Computed values

Task: estimate the r²SCAN result for SnSi₁₁ (space group Pmm2).
Answer: transverse sound velocity v_t of the polycrystalline aggregate 4.766 km/s and elastic-constant Debye temperature T_D 567.5 K

Task: estimate the PBEsol result for AuIn (space group C2/m).
Answer: transverse sound velocity v_t of the polycrystalline aggregate 0.919 km/s and elastic-constant Debye temperature T_D 111.1 K

Task: estimate the Stillinger-Weber (force field) result for ordered Cd₀.₂₅Zn₀.₇₅Te₀.₅Se₀.₅ (space group Pmm2).
Answer: transverse sound velocity v_t of the polycrystalline aggregate 2.237 km/s and elastic-constant Debye temperature T_D 249.0 K

Q: What does rigid-ion Morse (force field) give for CaMgSn₂O₆ (space group R3)?
A: The transverse sound velocity v_t of the polycrystalline aggregate is 3.512 km/s and the elastic-constant Debye temperature T_D is 504.4 K.

Q: What does MACE-MPA-0+D3(BJ) (machine-learned potential) give for ordered AgInSe₀.₅S₀.₅Te (space group P1)?
A: The transverse sound velocity v_t of the polycrystalline aggregate is 1.405 km/s and the elastic-constant Debye temperature T_D is 152.9 K.

Q: What does PBEsol give for Cs8AsPI2 (space group C2/m) (remark: doubtful: it relaxed to a cell whose proportions differ from the given one's by over 8%)?
A: The transverse sound velocity v_t of the polycrystalline aggregate is 0.979 km/s and the elastic-constant Debye temperature T_D is 85.91 K.

Task: estimate the r²SCAN result for ScNiC2 (space group Amm2).
Answer: transverse sound velocity v_t of the polycrystalline aggregate 4.573 km/s and elastic-constant Debye temperature T_D 688.2 K

Q: What does r²SCAN give for CsSnH (space group Ama2)?
A: The transverse sound velocity v_t of the polycrystalline aggregate is 1.190 km/s and the elastic-constant Debye temperature T_D is 121.7 K.